Simulation summary

Task: estimate the PBE+D3(BJ) result for ordered Cs<sub>2</sub>HgTe<sub>0.5</sub>S<sub>1.5</sub> (space group Pm, no. 6) (remark: doubtful: it includes the strain energy of another functional's geometry).
Answer: enthalpy of mixing ΔH<sub>mix</sub> from the Pbam end members Cs<sub>2</sub>HgS<sub>2</sub> and Cs<sub>2</sub>HgTe<sub>2</sub> 9.310 meV/atom